Simulation summary

θ-CuAl₂ with Ru substituted on Cu sites at the (101)[010] symmetric tilt grain boundary, preferred segregation site, areal solute density 1/0.92 nm⁻²
functional: r²SCAN
remark: a lower structure of the clean boundary exists
distance from the Ru solute to the nearest Al atom: 2.41 Å
distance from the Ru solute to the nearest Cu atom: 2.50 Å
QTAIM charge of the Ru solute: -4.29 e
Voronoi volume of the Ru solute: 12.2 Å³

Al-site Ru at the [001] symmetric tilt Σ5 (310) boundary in the L1₂ intermetallic Al₃Sc, preferred segregation site, areal solute density 1/1.06 nm⁻²
functional: r²SCAN
distance from the Ru solute to the nearest Al atom: 2.45 Å
distance from the Ru solute to the nearest Sc atom: 3.21 Å
Voronoi volume of the Ru solute: 15.2 Å³